When the reaction O-Zr(NEtMe)3* + NH3 → O-Zr(NH2)(NEtMe)2* + HNEtMe (co-reactant's ligand exchange; following O-H* + Zr(NEtMe)4 → O-Zr(NEtMe)3* + HNEtMe; the grafted Zr is bonded to one O and one OH of the surface) on alpha-cristobalite SiO2 (101) surface, single silanol coverage 4.9 /nm² (1.63 nm² cell) is calculated with ωB97M-V//r²SCAN+rVV10 (remark: r2SCAN+rVV10 missed its lab check on barriers; a lower path may exist; the path ends above the lowest product, and the step's own rise may be far lower), the ΔE‡_overall, largest rise from any state to a subsequent one, desorption step included is 1.30 eV.
When outward diffusion of N at the Ru(10-10) surface (the most weakly bound atom of an adsorbed layer of 4.3 N atoms/nm² (3 per cell), with the others left on the surface, from its most stable site 2.15 to 4.3 Å deep to that up to 2.15 Å deep) is calculated with RPBE on rescaled rev-vdW-DF2 geometries (remark: not checked against measurements), the overall energy barrier without zero-point correction is 1.21 eV.